CdGeN2 (space group I-42d) by HSE06 -> net magnetic moment μ 0.00 μB/atom
Ag4Zn (space group I4/m) by r2SCAN -> net magnetic moment μ 0.00 μB/atom